[r2SCAN+rVV10] AgBi2Te4(601) surface (C2/m): specific surface energy = 0.32 J/m2
[r²SCAN] CaAl2ThO6(111) surface (Pmc21): specific surface energy = 1.49 J/m2
[r2SCAN+U] Al3VO6(10-14) surface (R-3): specific surface energy = 1.66 J/m2
[r²SCAN] PtIn (P63/mmc), (10-10) surface: specific surface energy = 0.97 J/m2
[r2SCAN+rVV10] Nb5MoTe4(010) surface (Cmmm): specific surface energy = 0.25 J/m2
[r²SCAN] La3AgO6(110) surface (P2/m): specific surface energy = 0.76 J/m2
[r2SCAN+rVV10] RbBa6SrBi3Te3 (R3), (01-12) surface: specific surface energy = 0.54 J/m2
[r²SCAN] PbMg2SnO6(10-14) surface (R3): specific surface energy = 1.21 J/m2
[r²SCAN] Sc2Pt2SnSb(101) surface (P-4m2): specific surface energy = 1.40 J/m2
[r²SCAN] Zr3AlGe2Si3(210) surface (Fdd2): specific surface energy = 1.41 J/m2
[LDA] Ni4Al3Ge (Im-3m), (110) surface, no spin: specific surface energy = 1.55 J/m2
[r²SCAN] Ni3Ga2Al (P-6m2), (10-10) surface, no spin: specific surface energy = 1.72 J/m2
[r²SCAN] MgCu4Sn-type NdMgNi4(110) surface: specific surface energy = 1.68 J/m2
[r2SCAN+rVV10] ordered Ge0.25Si0.75C(116) surface (I-42m) (remark: may be polar): specific surface energy = 3.58 J/m2
[r²SCAN] SrLaAlZrO6(02-21) surface (R3): specific surface energy = 1.28 J/m2
[r²SCAN] La2PS(10-14) surface (R-3m): specific surface energy = 0.69 J/m2
[r2SCAN+rVV10] ordered OsSb0.5P3.5(01-1) surface (P1) (remark: may be polar): specific surface energy = 1.11 J/m2
[r²SCAN] NaY5W12O32(102) surface (P2/m) (remark: may be polar): specific surface energy = 1.42 J/m2
[r2SCAN+rVV10] SiB6CP6 (R3m), (11-26) surface (remark: may be polar): specific surface energy = 2.61 J/m2
[r²SCAN] AlNb4N5 (P63/mmc), (20-21) surface: specific surface energy = 2.71 J/m2
[r2SCAN+rVV10] MgCd3Te4 (I-42m), (102) surface: specific surface energy = 0.40 J/m2
[r²SCAN] Ti2W2AlC3(10-10) surface (P63/mmc): specific surface energy = 2.08 J/m2
[r²SCAN] Ti3Sn2C2(0001) surface (P-3m1): specific surface energy = 0.67 J/m2
[r²SCAN] PbMg3Ti4O12 (R-3), (0001) surface: specific surface energy = 0.02 J/m2
[r2SCAN+rVV10] Be4As2O(112) surface (I-42d): specific surface energy = 0.58 J/m2
[r²SCAN] Ti3B4 (Immm), (001) surface: specific surface energy = 2.32 J/m2
[r²SCAN] Tl2WO6 (P321), (03-32) surface (remark: may be polar): specific surface energy = 0.81 J/m2
[r²SCAN] SrLaAlTiO6(10-14) surface (R3): specific surface energy = 1.44 J/m2
[r2SCAN+rVV10] CdBe4Te5 (I-4), (310) surface: specific surface energy = 0.61 J/m2
[r2SCAN+D4] TeI(11-20) surface (P-3m1): specific surface energy = 0.26 J/m2
[r²SCAN] CuAl2PN4(010) surface (Pmn21): specific surface energy = 2.10 J/m2
[r²SCAN] La2Si(10-10) surface (P-62m): specific surface energy = 0.75 J/m2